First-principles data

* bare Si(100), with buckled dimers (p(2×2)), O atom (bonded to C, and to Si of the surface) of intact adsorbed acetone, coverage 0.85 per nm²: r²SCAN ΔSCF on r²SCAN+rVV10 geometries core-level O 1s binding energy (from the vacuum level of the adsorbate-free surface, calibrated to one measured line) 535.93 eV
* silanol-terminated SiO2 (α-cristobalite, (101) face) with 4.9 single ≡Si–OH sites per nm², surface O atom (bonded to Si, and to Hf of the adsorbate; 0.3 Å below the adsorbate-free surface's top heavy atom) beside the adsorbed product of the step O-Hf(C5H5)(NMe2)2* + HCOOH → O-Hf(C5H5)(NMe2)(O2CH)* + HNMe2 (earlier: HfCp(NMe2)3 binds at O-H and loses NMe2 as HNMe2), surface concentration Γ = 0.61 nm⁻²: HSE06 ΔSCF on r²SCAN+rVV10 geometries (remark: its lab check passed, but had no case like this; the product may have lower forms) core-level O 1s binding energy (from the vacuum level of the adsorbate-free surface, calibrated to one measured line) 536.35 eV, core-level O 1s binding-energy shift (relative to the substrate's own line) -1.60 eV